{"formula": "K₂PbRh₂O₆", "sg": "C2/m", "xc": "r2SCAN", "distance to the next valence band [eV]": 0.00}
{"formula": "Na5AgP2", "sg": "P63/mmc", "xc": "r2SCAN", "distance to the next valence band [eV]": 0.00}
{"formula": "ThTaN₃", "sg": "Pm-3m", "xc": "r2SCAN", "distance to the next valence band [eV]": 0.00}
{"formula": "Na₂In₂Te₃S", "sg": "C2", "xc": "r²SCAN+rVV10", "distance to the next valence band [eV]": 0.37}
{"formula": "(ClF₂)(BF₄)", "sg": "P2₁/c", "xc": "r²SCAN+rVV10", "distance to the next valence band [eV]": 0.00}
{"formula": "Na₃Tb₂YTe₆", "sg": "C2/m", "xc": "r²SCAN+rVV10", "distance to the next valence band [eV]": 0.00}
{"formula": "MgTe", "sg": "P6₃/m", "xc": "r²SCAN+rVV10", "distance to the next valence band [eV]": 0.00}
{"formula": "C₈H₁₁BO₄", "sg": "P-1", "xc": "r²SCAN+rVV10", "distance to the next valence band [eV]": 0.01}
{"formula": "Rb₃LiCe₂S₆", "sg": "C2/m", "xc": "r²SCAN+rVV10", "distance to the next valence band [eV]": 0.00}
{"formula": "RbSb4F13", "sg": "I4/m", "xc": "r²SCAN+rVV10", "distance to the next valence band [eV]": 0.01}
{"formula": "Ba₆Ti₅OS₁₅", "sg": "C222₁", "xc": "r2SCAN", "distance to the next valence band [eV]": 0.00}
{"formula": "SrTiGe₂O₇", "sg": "C2", "xc": "r2SCAN", "distance to the next valence band [eV]": 0.14}
{"formula": "Na₂Tl₃I₃Br₂", "sg": "I4/mmm", "xc": "r²SCAN+rVV10", "distance to the next valence band [eV]": 0.21}
{"formula": "Ba₂HTeF", "sg": "I-4m2", "xc": "r²SCAN+rVV10", "distance to the next valence band [eV]": 0.00}
{"formula": "K₃Pr₂TmTe₆", "sg": "C2/m", "xc": "r²SCAN+rVV10", "distance to the next valence band [eV]": 0.00}
{"formula": "(HCl)(HI)", "sg": "Cm", "xc": "r²SCAN+rVV10", "distance to the next valence band [eV]": 0.50}